Calculations on Ca₃SeTe₂ (P3̄m1) with DFT-PBEsol yield a static dielectric constant of 13.

Calculations on Rb2SeBr4I2 (C2/m) with DFT-PBEsol yield a static dielectric constant of 10.

With DFT-r2SCAN, we obtain for Na2PbHgCl6 (R3) (-1.5% uniaxial strain along [1-100]) a static dielectric constant of 12.

Calculations on Ti₂Mg₂SrO₇ (Imm2) (-2% uniaxial strain parallel to [100]) with DFT-PBEsol yield a static dielectric constant of 116.

With DFT-PBEsol, we obtain for PbB2S4 (I422) a static dielectric constant of 23.

Calculations on Zn₃CdMgS₅ (R3m) with DFT-PBEsol yield a static dielectric constant of 9.

Calculations on Na₃TeF (Pm3̄m) (+1.2% uniaxial strain parallel to [111]) with r2SCAN+D4 yield a static dielectric constant of 9.

Calculations on Sc₂CuLiSe₄ (I4̄2m) (+5.4% shear, axes [100] and [001]) with DFT-r2SCAN yield a static dielectric constant of 9.

With DFT-PBEsol, we obtain for 3C-silicon carbide (F4̄3m) a static dielectric constant of 10. In the lab, SiC (F-43m) shows a static permittivity of 9.7 (3C, 300 K).

With DFT-PBEsol, we obtain for InZn₃YO₆ (R3m) (remark: doubtful) a static dielectric constant of 16.

With DFT-r2SCAN, we obtain for AlGa₄As₂N₃ (P1) (remark: doubtful) a static dielectric constant of 13.

With r2SCAN+D3(BJ)-ATM, we obtain for Al2Si2O7 (C2/m) a static dielectric constant of 15.